Calculated properties

| Formula | Space group | System | Method | Remark | Result |
|---|---|---|---|---|---|
| SbN2F5 | Immm | C substituting for N, 1 in 8 | LDA | - | total magnetic moment per cell 1 μB; largest atomic spin magnetic moment 0.743 μB |
| Pb3O4 | Pbam | Cu substituting for Pb (site 2 of 2), 1 in 12 | GGA-PBEsol | - | total magnetic moment per cell 1 μB; largest atomic spin magnetic moment 0.527 μB |
| Al1 Bi2 O6 Sc1 | P21/c | Si_{Bi}, 1 in 8 | r²SCAN | - | total magnetic moment per cell 1 μB |
| In2 Mg1 Se4 | P-42m | V_{Mg}^0, 28-atom cell | PBEsol+SOC | - | total magnetic moment per cell 1.986 μB; largest atomic spin magnetic moment 0.280 μB; largest single-atom μ_orb (magnitude) 0.008 μB |
| Pb8S5Se3 | Cm | Sb substituting for Se (site 3 of 3), 16.7% Sb | GAM | doubtful | total magnetic moment per cell 0.166 μB; largest atomic spin magnetic moment 0.026 μB |
| LiC2HO2 | P-1 | N substituting for C (next to 1 H), 1 in 12 | GGA-PBEsol | - | total magnetic moment per cell 1 μB; largest atomic spin magnetic moment 0.255 μB |
| ordered In0.25Ga0.75Se | P63mc | Cd_{Ga} (site 3 of 3), 1 in 18 | rVV10 | doubtful | total magnetic moment per cell 0.120 μB; largest atomic spin magnetic moment 0.015 μB |
| anti-ReO3 Cu3N | - | Co_{Cu}, 1 in 24 | r²SCAN+rVV10 | - | total magnetic moment per cell 2.001 μB; largest atomic spin magnetic moment 1.717 μB |
| H6 Li4 Os1 | R-3c | Co_{Os}, 1 in 4 | r²SCAN+rVV10 | - | total magnetic moment per cell 1 μB; largest atomic spin magnetic moment 0.637 μB |
| Cu1 K1 Te1 | P63/mmc | Pb_{Cu}, 1 in 8 | GGA-PBEsol | doubtful: the moment doesn't fit the electron count, so bands are partly filled on this k-mesh | total magnetic moment per cell 0.667 μB; largest atomic spin magnetic moment 0.170 μB |
| clinopyroxene CaZnGe2O6 | C2/c | Ga_{Ge}, 1 in 8 | r²SCAN+D3(BJ) | - | total magnetic moment per cell 1 μB; largest atomic spin magnetic moment 0.322 μB |
| ordered Sn0.5Si2.5N4 | Pm | B_{Si} (site 5 of 5), 1 in 10 | PBEsol+SOC | - | total magnetic moment per cell 0.901 μB; largest atomic spin magnetic moment 0.350 μB; largest single-atom μ_orb (magnitude) 0.000 μB |
| enargite-type Cu3PS4 | - | Cr_{Cu} (site 1 of 2), 16.7% Cr | LDA | - | total magnetic moment per cell 5 μB; largest atomic spin magnetic moment 3.592 μB |
| C2 N4 Si1 | Pn-3m | Ga_{C}, 1 in 16 | r²SCAN | - | total magnetic moment per cell 1 μB; largest atomic spin magnetic moment 0.279 μB |
| Cd3 S3 Te4 Zn4 | R3m | Bi_{S} (site 2 of 3), 1 in 9 | r²SCAN | doubtful: the moment doesn't fit the electron count, so bands are partly filled on this k-mesh | total magnetic moment per cell 0.750 μB; largest atomic spin magnetic moment 0.156 μB |
| Cu2 Ge1 O4 | C2/c | Fe_{Cu}, 1 in 8 | r²SCAN | doubtful: the moment doesn't fit the electron count, so bands are partly filled on this k-mesh | total magnetic moment per cell 3.528 μB; largest atomic spin magnetic moment 3.752 μB |
| Cs3 Cu2 P2 Rb1 | Pm | Si_{P} (10-fold site), 1 in 8 | GGA-PBEsol | - | total magnetic moment per cell 1 μB; largest atomic spin magnetic moment 0.164 μB |
| C1 Ge7 | Imm2 | Mn_{Ge} (site 5 of 7), 1 in 28 | LDA | - | total magnetic moment per cell 3.025 μB; largest atomic spin magnetic moment 3.486 μB |
| hexagonal Ga2S3 | - | Bi_{S} (site 3 of 3), 1 in 18 | GGA-PBEsol | - | total magnetic moment per cell 1 μB; largest atomic spin magnetic moment 0.262 μB |
| Cr2GaC MAX phase | P63/mmc | Pb_{Ga}, 12.5% Pb | HISS | doubtful | total magnetic moment per cell 46.82 μB |
| Ag2 Al1 Sb1 Te4 | I-4 | Zn_{Ag} (site 2 of 2), 1 in 10 | LDA | doubtful | total magnetic moment per cell 0.000 μB; largest atomic spin magnetic moment 0.000 μB |
| sillimanite (Al2SiO5) | - | Fe_{Al} (6-fold site), 1 in 8 | r²SCAN | - | total magnetic moment per cell 5 μB; largest atomic spin magnetic moment 4.082 μB |
| ordered InP0.375As0.625 | R3m | V_{In}^0 (site 5 of 8), 48-atom cell | AM05 | doubtful | total magnetic moment per cell 0.940 μB |
| Cl6 La1 Rb3 | R-3 | V_{Rb}^0 (site 1 of 2), 30-atom cell | GGA-PBEsol | - | total magnetic moment per cell 1 μB; largest atomic spin magnetic moment 0.117 μB |
| Al2 Fe1 La1 O6 | R3 | F_{O} (site 1 of 2), 4.17% F | MS-B86bl | not the ground state | total magnetic moment per cell 19 μB; largest atomic spin magnetic moment 4.030 μB |
| Ba3 O5 Si1 | I4/mcm | Cu_{Si}, 1 in 4 | AM05+U | - | total magnetic moment per cell 3.002 μB; largest atomic spin magnetic moment 0.905 μB |
| orthorhombic BaSi2 | - | F_{Si} (site 2 of 3), 1 in 16 | GGA-PBEsol | - | total magnetic moment per cell 0.981 μB; largest atomic spin magnetic moment 0.074 μB |
| VSe | Cmcm | Sn substituting for V, 1 in 16 | GGA-PBEsol | - | total magnetic moment per cell 3 μB; largest atomic spin magnetic moment 2.206 μB |
| CaTi2O4-type MgCr2O4 | - | S_{O} (next to 3 Cr and 2 Mg), 1 in 24 | r²SCAN | not the ground state | total magnetic moment per cell 36 μB; largest atomic spin magnetic moment 2.581 μB |
| fergusonite LuNbO4 | C2/c | P substituting for O (4-fold site), 12.5% P | AM05 | - | total magnetic moment per cell 0.999 μB; largest atomic spin magnetic moment 0.281 μB |
| Ga4Al3AsSb6 | P1 | neutral Ga vacancy (site 4 of 4), 42-atom cell | WC | doubtful | total magnetic moment per cell 1.004 μB; largest atomic spin magnetic moment 0.092 μB |
| Ba1 F1 O4 Ru1 | C2/m | Os_{Ru}, 1 in 4 | HSE | - | total magnetic moment per cell 4 μB; largest atomic spin magnetic moment 0.446 μB |